{"compound": "FePt6Zn", "space_group": "P4/mmm", "system": "(113) surface", "method": "r2SCAN", "surface energy σ [J/m2]": 1.9}
{"compound": "Hf3Ti2Ga3", "space_group": "#193", "method": "r2SCAN", "formation enthalpy [eV/atom]": -0.6}
{"compound": "orthorhombic BeSiN2", "space_group": "Pna21", "method": "diffusion Monte Carlo on cohesion (with LDA's fixed nodes)", "DMC cohesive energy [eV/atom]": 5.89}
{"compound": "SrSiN2", "space_group": "#64", "method": "r2SCAN", "magnetization M [μ_B/atom]": 0.0}